Computed values

r²SCAN+rVV10 run on α-cristobalite SiO2(101) with 2.4 OSiMe3 and 2.4 OH per nm², band of the antisymmetric C-H stretch of CH3 bonded to Si (5 modes per cell) at the reacting site after the step O-H* + HfCl4 → O-HfCl3* + HCl, 1.6 nm² cell (remark: not checked against measurements; one of several forms of this termination; the product may have lower forms) finished: IR band intensity per simulation cell (electric field along the surface normal) = 1.9 km/mol